Computed values

r2SCAN meta-GGA predicts that the Sc_Ga defect in cubic ordered Ga0.25Al0.75P in P-43m, no. 215 (alloy with ordered site occupancies) has a distance from the Sc atom to its nearest neighbour, P (charge 0) of 2.53 Å and a displacement of the Sc atom from the lattice site (charge 0) of 0.01 Å. HSE06 hybrid DFT predicts that Sc on In's site in InAl3P4 in P-43m (an ordered alloy) has a distance from the Sc atom to its nearest neighbour, P (charge 0) of 2.52 Å and a displacement of the Sc atom from the lattice site (charge 0) of 0.01 Å.